DFT results

- monoclinic CaCdMgO3 [C2/m]: LDA mean electron effective mass 0.31 m_e
- monoclinic Bi4CaCdO12 [Pm], neutral bismuth vacancy defect (Vac_Bi) (site 1 of 2), 36-atom host supercell: PBEsol mean outward shift of the defect site's first shell of neighbours 0.058 Å, largest shift of a host atom 0.852 Å
- orthorhombic ClKO4(001) [Pnma], 3.7-Å-thick slab: PBE electron affinity 1.9 eV
- monoclinic MoNbReS6 [Cm], freestanding sheet, 1-layer: PBE0 computed smallest direct gap 2.462 eV
- MgCdTe2 [I-42d]: PBE (remark: doubtful: it includes the strain energy of another functional's geometry) formation energy -0.7 eV/atom
- CSZr2 MAX phase [P6_3/mmc]: r2SCAN lattice constant a 3.429 Å, lattice constant c 12.20 Å; vs experiment: a = 3.39, c = 12.1 Å (hexagonal)
- orthorhombic Ba2CaHfO9Zr2 [Amm2]: PBE mean electron effective mass 0.61 m_e
- 4H-S2Sn [P6_3mc], freestanding sheet, 2L: HSE06@PBE electron affinity 5.0 eV; vs experiment: S2Sn (P-3m1): electron affinity = 4.16 eV (single crystal, 300 K, slight surface contamination, possible band bending, XPS and IPES)
- tetragonal Hf3O8Zr [P-4m2], neutral zirconium vacancy defect (Vac_Zr), 48-atom host supercell: PBE mean outward shift of the defect site's first shell of neighbours 0.107 Å, largest shift of a host atom 0.173 Å
- monoclinic Al4CdO7 [C2/c], aluminum-site mercury (Hg_Al) (site 2 of 2), with 6.25% mercury: PBEsol net spin moment of the cell 1 μB, largest spin moment on one atom 0.187 μB
- tetragonal CdGeLi2Se4 [I-42m], cadmium-site zinc (Zn_Cd), on 1 of 5 sublattice sites: PET-OMAD-S (machine-learned potential) substitution energy -0.1 eV
- lithium niobite (LiNbO2), (11-20) facet, 7.3-Å-thick slab: PBEsol electron affinity 2.7 eV